{"formula": "intermediate in the aqueous cleavage of the Si-O bond of Si(CH2CH2CF3)(OH)2-OSiH3 (a cluster model of a low-k film or a silane's monolayer) by OH⁻", "case": "3 further explicit waters, etchant at 1 mol/L, associative path; at this point: adduct", "xc": "ωB97M-V/SMD//B3LYP-D4", "Si–O(leaving group) Wiberg bond index": 0.48, "IAO atomic charge at the Si centre [e]": 1.77, "leaving-oxygen IAO charge [e]": -1.02}
{"formula": "TS2 for Si–O cleavage in SiF3-OSi(OH)3 (SiO2 cluster model) by F⁻ in water", "case": "6 further explicit waters, etchant at 1 mol/L, associative path; at this point: Si-O forms", "xc": "ωB97M-V/SMD//B3LYP-D4", "Si–O(leaving group) Wiberg bond index": 0.66, "IAO atomic charge at the Si centre [e]": 2.03, "leaving-oxygen IAO charge [e]": -1.03, "bond order (Wiberg) of the nascent Si–O bond": 0.06}
{"formula": "first intermediate in Si–O bond rupture by aqueous HF2⁻ attack on a Si(OSiH3)(OH)2–OSiH3 cluster representing SiO2", "case": "2 further explicit waters, etchant at 1 mol/L, associative path; at this point: adduct", "xc": "ωB97M-V/SMD//B3LYP-D4", "Si–O(leaving group) Wiberg bond index": 0.52, "IAO atomic charge at the Si centre [e]": 1.90, "leaving-oxygen IAO charge [e]": -1.01, "Wiberg bond index (WBI) for the new Si-F bond": 0.47}
{"formula": "second transition state in the aqueous cleavage of the Si-O bond of SiF-O at a corner of the cube Si8O12, whose other corners bear H (a cluster model of SiO2) by HF2⁻", "case": "3 further explicit waters, etchant at 1 mol/L, associative path; at this point: Si-F forms and H transfer", "xc": "ωB97M-V/SMD//B3LYP-D4", "Si–O(leaving group) Wiberg bond index": 0.54, "IAO atomic charge at the Si centre [e]": 1.93, "leaving-oxygen IAO charge [e]": -1.00, "bond order (Wiberg) of the nascent Si–F bond": 0.20}